DFT results

amorphous InGaZnO4 of low density (5.24 g/cm³), O atom (bonded to 2 In and 1 Zn; 3.92 Å from the defect) at an O vacancy holding one H (charge +1; as H on metal; the missing O was bonded to 2 In, 1 Ga and 1 Zn; nearest metals Ga at 1.8 Å, Zn at 2.0 Å, In at 2.5 Å, In at 3.1 Å and In at 3.7 Å); r²SCAN (remark: such values missed their lab check; a learned potential made the glass); quadrupole coupling C_Q of ¹⁷O: 5.09 MHz; field-gradient asymmetry η: 0.65
wurtzite GaN with Li on 8.33% of the cation sites and Si on 16.7% of the cation sites, stress-free, one quasi-random Ga36Si8Li4N48 cell; r2SCAN+rVV10; mean Born effective charge of Ga (perpendicular to c): 2.64 e; mean Born effective charge of Ga (along c): 2.78 e; mean Born effective charge of Si (perpendicular to c): 3.18 e; mean Born effective charge of Si (along c): 3.17 e; mean Born effective charge of Li (perpendicular to c): 0.92 e; mean Born effective charge of Li (along c): 0.99 e
glassy Ga₂O₃, O atom (bonded to 3 Ga; 2.57 Å from the defect) at an O vacancy (charge 0; the missing O was bonded to 3 Ga; nearest metals Ga at 1.2 Å, Ga at 1.9 Å, Ga at 2.5 Å, Ga at 3.3 Å and Ga at 3.4 Å); r²SCAN (remark: not checked against measurements; a learned potential made the glass; includes a lasting rearrangement of the glass; with the core hole its sign may differ); initial-state O 1s binding-energy shift (relative to its element's mean in the defect-free film): 0.19 eV; initial-state O 1s binding-energy shift (relative to the same atom without the defect): 0.16 eV
rutile SnO2 [P42/mnm], In on Sn's site; r²SCAN; Bader charge of the In atom (defect charge -1): 2.04 e
gas-phase dissociative ionization e⁻ + IrCp2 → IrCp + Cp⁺ + 2 e⁻; B2GP-PLYP-D3(BJ)//ωB97X-D3(BJ) (remark: not checked against measurements); thermochemical threshold energy at 0 K: 13.07 eV
water-induced Si–Si bond scission in the SiF₃-SiH₃ cluster model of silicon in aqueous solution, associative route in pure H₂O, 3 explicit waters in addition to the reactants; DLPNO-CCSD(T)/CBS//B3LYP-D4 plus ωB97M-V/SMD solvation (remark: this method missed its lab check); Gibbs energy of the reactant complex relative to the separated reactants (25 °C): 25.5 kJ/mol; Gibbs energy of the first transition state relative to the separated reactants (Si-O forms and H transfer, 25 °C): 55.8 kJ/mol; Gibbs energy of the intermediate relative to the separated reactants (adduct, 25 °C): 32.0 kJ/mol; Gibbs energy of the second transition state relative to the separated reactants (Si-Si breaks and 3 H transfers, 25 °C): 115.0 kJ/mol; Gibbs energy of the product complex relative to the separated reactants (25 °C): -77.5 kJ/mol
Li4Ba3Bi4 [Immm], r2SCAN structure, axes a < b < c; HSE06 + Boltzmann transport with a constant mean free path (remark: not checked against measurements; without dispersion, so weakly bound layers or chains may lie too far apart; its Fermi surface is small, so slight doping could change this greatly); transverse orbital magnetoresistance Δρ/ρ (averaged over three axes, with field times mean free path at 100 T nm): 3.1 %; transverse orbital magnetoresistance Δρ/ρ (averaged over three axes, with field times mean free path at 1000 T nm): 120 %; longitudinal orbital magnetoresistance Δρ/ρ (averaged over three axes, with field times mean free path at 100 T nm): 0.33 %; longitudinal orbital magnetoresistance Δρ/ρ (averaged over three axes, with field times mean free path at 1000 T nm): 3.5 %
W on Ga's site near the interface of amorphous SiO2 on amorphous InGaZnO4 (model 2), 6.8 Å into the amorphous InGaZnO4 from interface 1; HISS (remark: one site in one model; shallow levels aren't counted; includes a wider rearrangement of the stack); stable charge across the gap of amorphous InGaZnO4: 3 e